Relaxed structures from a DFT study of S on Zn's site in ZnS (F-43m)

They can include metastable forms, forms that only their symmetry keeps from distorting, and reference structures, such as a clean host or a free molecule. Many lattices were held, and may come from another functional. Learned potentials proposed many of the starting structures, and made any amorphous part.

A supercell with the defect (109 S and 107 Zn atoms, charge +2), relaxed in r2SCAN:
216
Lattice="0 16.1704 0 -16.1704 0 0 0 0 16.1704" pbc="T T T"
Zn -5.412 0.002 0.02
Zn -5.42 5.423 0.008
Zn -8.085 8.063 0.002
Zn -2.712 8.112 0.004
Zn -10.733 10.736 0.003
Zn -5.422 10.749 0.007
Zn -8.067 13.46 0
S -15.998 15.199 0.005
Zn -2.826 2.795 0.052
Zn -2.741 13.432 0.07
S -9.404 1.345 1.343
S -12.139 4.036 1.349
S -1.378 4.105 1.325
S -14.824 6.774 1.347
S -4.062 6.763 1.348
S -1.355 9.447 1.349
S -9.411 12.109 1.346
S -14.837 12.158 1.335
S -12.1 14.793 1.299
S -4.071 1.373 1.366
S -6.749 4.064 1.356
S -9.446 6.743 1.362
S -12.134 9.45 1.352
S -6.758 9.41 1.357
S -4.095 12.076 1.374
S -6.736 14.813 1.359
S -1.594 14.697 1.629
Zn -10.75 2.672 2.672
Zn -5.424 2.723 2.719
Zn -13.498 5.424 2.675
Zn -8.106 5.398 2.712
Zn -2.748 5.457 2.725
Zn -10.801 8.099 2.7
Zn -5.418 8.087 2.719
Zn -0.019 8.114 2.707
Zn -13.492 10.801 2.69
Zn -8.082 10.757 2.716
Zn -2.726 10.756 2.717
Zn -10.735 13.436 2.698
Zn -5.409 13.451 2.721
Zn -8.064 16.159 2.716
Zn -2.836 0.036 2.801
Zn -0.073 13.382 2.757
Zn -0.356 2.997 2.995
Zn -13.177 15.803 2.997
S -12.129 1.345 4.037
S -14.814 4.035 4.039
S -9.456 4.031 4.034
S -12.14 6.726 4.028
S -14.824 9.446 4.039
S -9.447 9.424 4.047
S -12.133 12.139 4.037
S -9.431 14.819 4.047
S -1.391 1.338 4.097
S -6.75 1.36 4.058
S -4.049 4.055 4.056
S -6.757 6.731 4.055
S -1.348 6.748 4.053
S -4.065 9.416 4.065
S -6.753 12.112 4.063
S -1.385 12.062 4.111
S -14.872 14.788 4.065
S -4.121 14.811 4.117
Zn -5.437 0.014 5.438
Zn -0.002 0.003 5.442
Zn -13.491 2.667 5.424
Zn -8.102 2.708 5.399
Zn -10.793 5.387 5.378
Zn -5.412 5.4 5.411
Zn -0.006 5.42 5.419
Zn -13.469 8.099 5.368
Zn -8.101 8.084 5.401
Zn -2.718 8.084 5.415
Zn -0.004 10.745 5.427
Zn -10.781 10.78 5.387
Zn -5.405 10.772 5.415
Zn -13.477 13.438 5.432
Zn -8.082 13.463 5.413
Zn -2.725 13.463 5.415
Zn -10.744 16.162 5.426
Zn -2.745 2.724 5.458
S -12.132 4.029 6.718
S -6.749 4.039 6.743
S -14.806 6.742 6.721
S -9.442 6.72 6.725
S -12.121 9.424 6.721
S -6.749 9.421 6.746
S -9.431 12.114 6.736
S -12.124 14.819 6.737
S -1.357 14.815 6.743
S -14.827 1.343 6.764
S -9.421 1.348 6.752
S -4.062 1.348 6.768
S -1.35 4.059 6.751
S -4.059 6.735 6.752
S -1.361 9.414 6.755
S -14.825 12.108 6.755
S -4.06 12.12 6.761
S -6.752 14.815 6.766
Zn -8.065 0.003 8.111
Zn -10.77 2.707 8.077
Zn -5.411 2.706 8.104
Zn -0.01 2.714 8.103
Zn -13.456 5.398 8.064
Zn -8.088 5.398 8.082
Zn -2.712 5.407 8.104
Zn -10.765 8.085 8.066
Zn -5.402 8.092 8.1
Zn -0.001 8.067 8.067
Zn -13.455 10.757 8.083
Zn -8.076 10.778 8.092
Zn -2.711 10.77 8.092
Zn -10.757 13.464 8.081
Zn -5.391 13.477 8.11
Zn -0.008 13.459 8.089
Zn -13.455 16.158 8.103
Zn -2.706 16.16 8.096
S -1.347 1.346 9.432
S -12.115 1.357 9.424
S -9.424 4.039 9.425
S -4.053 4.046 9.438
S -14.817 4.066 9.418
S -12.111 6.731 9.411
S -6.739 6.732 9.431
S -1.361 6.761 9.427
S -14.815 9.407 9.402
S -9.422 9.421 9.42
S -4.053 9.438 9.441
S -12.106 12.112 9.412
S -6.73 12.123 9.44
S -1.347 12.116 9.431
S -14.815 14.811 9.428
S -9.408 14.812 9.423
S -6.714 1.34 9.459
S -4.028 14.818 9.456
Zn -10.735 0.01 10.738
Zn -13.452 2.731 10.741
Zn -16.164 5.433 10.74
Zn -13.45 8.088 10.746
Zn -16.168 10.74 10.74
Zn -13.451 13.453 10.748
Zn -8.064 2.707 10.767
Zn -2.705 2.694 10.755
Zn -10.757 5.401 10.759
Zn -5.391 5.406 10.783
Zn -8.069 8.092 10.769
Zn -2.703 8.11 10.785
Zn -10.754 10.774 10.762
Zn -5.377 10.795 10.794
Zn -8.059 13.476 10.782
Zn -2.676 13.458 10.785
Zn -16.155 16.168 10.751
Zn -5.362 16.167 10.808
S -9.404 1.346 12.112
S -14.814 1.379 12.092
S -6.724 4.04 12.125
S -12.115 4.057 12.121
S -1.378 4.106 12.07
S -9.413 6.732 12.113
S -14.827 6.771 12.1
S -4.051 6.758 12.121
S -12.098 9.409 12.101
S -6.729 9.438 12.119
S -1.354 9.453 12.13
S -14.781 12.055 12.06
S -9.408 12.119 12.111
S -4.027 12.14 12.143
S -12.064 14.809 12.057
S -6.712 14.819 12.142
S -1.297 14.81 12.134
S -3.994 1.348 12.172
Zn -13.366 0.068 13.319
Zn -16.126 2.827 13.314
Zn -10.713 2.724 13.427
Zn -13.443 5.474 13.411
Zn -13.448 10.735 13.445
Zn -16.125 13.375 13.388
Zn -10.748 13.464 13.447
Zn -2.714 16.057 13.448
Zn -5.403 2.691 13.476
Zn -8.062 5.402 13.459
Zn -2.713 5.428 13.465
Zn -10.749 8.082 13.454
Zn -5.385 8.11 13.47
Zn -0.003 8.112 13.457
Zn -8.072 10.773 13.465
Zn -2.682 10.806 13.498
Zn -5.375 13.467 13.499
Zn -8.066 16.163 13.466
S -14.503 14.633 14.535
S -1.398 1.574 14.745
S -12.077 1.337 14.784
S -6.735 1.346 14.827
S -14.847 4.123 14.772
S -9.419 4.057 14.822
S -4.079 4.088 14.806
S -12.115 6.752 14.822
S -6.734 6.751 14.811
S -1.361 6.766 14.812
S -14.821 9.441 14.816
S -9.404 9.409 14.813
S -4.042 9.45 14.822
S -12.045 12.047 14.779
S -6.733 12.12 14.823
S -1.33 12.171 14.843
S -9.419 14.813 14.814
S -4.029 14.82 14.869
Zn -13.187 3.005 15.804
S -16.06 1.013 16.134
Zn -13.369 13.341 16.133
Zn -10.714 0.002 16.167
Zn -8.063 2.715 16.163
Zn -10.751 5.42 16.165
Zn -0.002 5.484 16.167
Zn -13.46 8.114 16.157
Zn -0.005 10.778 16.163
